monoclinic hafnium oxide in P2<sub>1</sub>/c, defect pair of scandium incorporated on the hafnium sublattice and tungsten incorporated on the hafnium sublattice, charge -1, spin 1, about C1 symmetry, nucleus: O with 3 Hf at 2.13 to 2.26 Å and 1 W at 2.16 Å, 2.16 Å from the atom with the most spin by HSE06 -> ¹⁷O A-tensor eigenvalue of smallest magnitude 0.66 MHz, intermediate-magnitude principal value of the ¹⁷O hyperfine tensor 3.97 MHz, ¹⁷O principal hyperfine coupling constant (largest in magnitude) -5.13 MHz, core-polarization contribution to the ¹⁷O isotropic hyperfine coupling constant 1.11 MHz
monoclinic ZrO2 in P21/c, Tc on Zr's site, charge 0, spin 3/2, about C1 symmetry, nucleus: O with 1 Tc at 2.02 Å and 2 Zr at 2.12 to 2.18 Å, 2.02 Å from the atom with the most spin by HSE06 -> ¹⁷O A-tensor eigenvalue of smallest magnitude -0.37 MHz, intermediate-magnitude principal value of the ¹⁷O hyperfine tensor -4.81 MHz, ¹⁷O principal hyperfine coupling constant (largest in magnitude) 5.93 MHz, core-polarization contribution to the ¹⁷O isotropic hyperfine coupling constant 2.66 MHz